Simulation summary

[r2SCAN+rVV10] cubic zinc tin oxide Zn3SnO (Pm-3m, No. 221): density of states within about 0.2 eV of the Fermi level = 0.318 states/eV per atom
[HSEsol] CsScTe2 (P63/mmc): electron effective mass = 0.49 electron masses
[EAM (force field)] tetragonal Co-Au-Cu compound Co2AuCu (P4/mmm, No. 123) (remark: doubtful: it relaxed to a cell whose proportions differ from the given one's by over 8%): bulk modulus = 150 GPa
[r2SCAN] trigonal strontium magnesium zinc germanide SrMgZn2Ge2 (P-3m1, No. 164), (0001) in-plane biaxial strain of -0.8%: density of states within about 0.2 eV of the Fermi level = 0.114 states/eV per atom, energy relative to the unstrained cell = 1.452 meV/atom, mean in-plane stress, positive in tension = -1.417 GPa
[PBEsol] orthorhombic Ge1 Li3 Rh6 Si2 (Immm, No. 71): density of states within about 0.4 eV of the Fermi level = 0.266 states/eV per atom, shear modulus (Hill average) = 114.1 GPa, Young's modulus (Hill average) = 288.4 GPa, highest zone-centre vibration of the computed cell = 505.0 cm⁻¹, energy of mixing from LiRh2Ge and LiRh2Si in the Fm-3m structure = 2.021 meV/atom, Poisson's ratio (Hill average) = 0.264
[HSE06] tetragonal silver copper bismuth selenide AgCuBi2Se4 (I-4, No. 82), under an applied pressure of 4 GPa: volume = 27.9 Å³ per atom
[r2SCAN] tetragonal zirconium arsenide Zr2As (I4/mmm, No. 139): density = 7.223 g/cm³, mean distance to the nearest neighbour = 2.784 Å, lattice constant a = 3.944 Å, lattice constant c = 15.22 Å, mean distance from the Zr site to its first shell of neighbours = 2.838 Å
[MACE-MPA-0 (machine-learned potential)] hexagonal Pt-Cu-Al compound PtCuAl2 (P-6m2, No. 187): elastic constant C44 = 56.89 GPa, Poisson's ratio (Hill average) = 0.349, longitudinal speed of sound in a polycrystal = 4.502 km/s, transverse speed of sound in a polycrystal = 2.170 km/s, elastic Debye temperature = 297.3 K